Computed values

gaseous Mo(SiH3O)(acac)2(OH), acac: acetylacetonate; PBE0-D3(BJ)//ωB97X-D3(BJ) (remark: the singlet is spin-contaminated, so the true gap may be twice this); singlet–triplet gap (E_S − E_T) 34.5 kJ mol⁻¹
gaseous Re(SiHCl2)Cl4; ωB97M-V//ωB97X-D3(BJ) (remark: the singlet is spin-contaminated, so the true gap may be twice this; strong spin-orbit coupling is left out); singlet–triplet gap (E_S − E_T) 31.6 kJ mol⁻¹
gaseous IrH(CH3O)Cl3; ωB97M-V//ωB97X-D3(BJ) (remark: the singlet is spin-contaminated, so the true gap may be twice this; strong spin-orbit coupling is left out); singlet–triplet gap (E_S − E_T) 18.3 kJ mol⁻¹
gaseous CuO(acac), acac: acetylacetonate; PW6B95-D3(BJ)//ωB97X-D3(BJ) (remark: the singlet is spin-contaminated, so the true gap may be twice this); singlet–triplet gap (E_S − E_T) 21.2 kJ mol⁻¹
gaseous Ni(SiH3)(dmap), dmap: 1-dimethylamino-2-propoxide; ωB97M-V//ωB97X-D3(BJ) (remark: the singlet is spin-contaminated, so the true gap may be twice this); singlet–triplet gap (E_S − E_T) 33.6 kJ mol⁻¹
gaseous Ni(CH3C(O)O)Cp; PBE0-D3(BJ)//ωB97X-D3(BJ) (remark: the singlet is spin-contaminated, so the true gap may be twice this); singlet–triplet gap (E_S − E_T) 26.0 kJ mol⁻¹